Calculated properties

monoclinic NpTe2I2 in C2/m, monoclinic by r2SCAN+rVV10 -> maximum sphere-projected spin moment 3.57 μ_B
Rb2CuBr2Cl2 in Cmce by r2SCAN+SOC -> m_orb(Cu) for M ∥ a 0.029 μ_B, m_orb(Br) for M ∥ a 0.001 μ_B, m_orb(Cl) for M ∥ a 0.000 μ_B, Cu orbital magnetic moment (spin quantization axis along c) 0.037 μ_B, Br orbital magnetic moment (spin quantization axis along c) 0.012 μ_B, Cl orbital magnetic moment (spin quantization axis along c) -0.002 μ_B
orthorhombic CaZnAl2 in Cmcm, orthorhombic by r2SCAN -> real permittivity ε′ at 633 nm -2.5, dielectric loss factor ε″ at 633 nm wavelength 30
rhombohedral Y3MgCu8 in R3m, rhombohedral by r2SCAN -> mean atoms-in-molecules (AIM) charge on Y 1.51 e, mean atoms-in-molecules (AIM) charge on Mg 1.49 e, mean atoms-in-molecules (AIM) charge on Cu -0.75 e
monoclinic Li3TbSc2Se6 in C2/m, monoclinic by r2SCAN shifted to the HSE06 gap -> n(0) 2.57, ε∞ 6.59, real refractive index (589 nm) 2.80, Δn (long-wavelength limit) 0.154, Δn(589 nm) 0.237, direct absorption onset at α = 1 μm⁻¹ 3.03 eV
Hf2Zr2Ti3 in C2/m by r2SCAN -> volume 20.4 A^3/atom
Zr2IrCu in Fm-3m, 193Ir Mössbauer spectrum by r2SCAN -> δIS (Ir, rel. to Ir metal) 2.11 mm/s, QS(Ir) 0.00 mm/s
triclinic Bi3O5 in P-1, triclinic by r2SCAN -> single-crystal elastic constant C24 5.4 GPa, single-crystal elastic constant C25 9.8 GPa, single-crystal elastic constant C26 9.6 GPa, single-crystal elastic constant C34 -8.2 GPa, single-crystal elastic constant C35 17.8 GPa, single-crystal elastic constant C36 1.5 GPa